Within PBEsol, a neutral vacancy on the Zn sublattice (8-fold site) in Zn9Pt2Y3 (C2/m) (periodic cell with 28 atoms) (remark: doubtful: it relaxed to a cell whose proportions differ from the given one's by over 8%) is found to have a DOS near E_F (about ±0.4 eV) of 0.500 states/eV per atom.

Within optB88-vdW, Y substituting for La in LaIr2Al3 (P6/mmm) (1 in 6) is found to have a DOS near E_F (about ±0.4 eV) of 0.560 states/eV per atom.

Within PBEsol, a neutral Si vacancy (next to 6 Ni and 3 Ti) in TiNiSi (P-62m) (27-atom cell) (remark: doubtful: the average over energy may be far from the value at the Fermi level itself, and can even change the other way) is found to have a DOS near E_F (about ±0.4 eV) of 0.696 states/eV per atom.

Within OFR2, a neutral vacancy on the Ag sublattice (site 2 of 9) in Sn4Cu3Ag9 (Pm) (periodic cell with 32 atoms) (remark: doubtful: the k-mesh, or the interpolation on it, may be too coarse) is found to have a DOS near E_F (about ±0.4 eV) of 0.306 states/eV per atom.

Within LDA, Rh3W (P63/mmc) is found to have a DOS near E_F (about ±0.4 eV) of 0.717 states/eV per atom.

Within r2SCAN+SOC, neutral vanadium on the Ta site in VNb4TaN6 (R3) (periodic cell with 48 atoms) is found to have a DOS near E_F (about ±0.4 eV) of 0.226 states/eV per atom.

PdNiF10 (P-1) was studied in rev-vdW-DF2, where its DOS near E_F (about ±0.4 eV) equals 0.904 states/eV per atom, its spin polarisation near the Fermi level equals -24.65 %, its highest spin magnetic moment among all atomic sites equals 1.174 μB and its mixing enthalpy with respect to C2/c PdF5 and C2/c NiF5 equals 0.324 meV atom⁻¹.

Within r2SCAN+SOC, Pt2Pd5Al (Pbam) is found to have a DOS near E_F (about ±0.4 eV) of 0.958 states/eV per atom.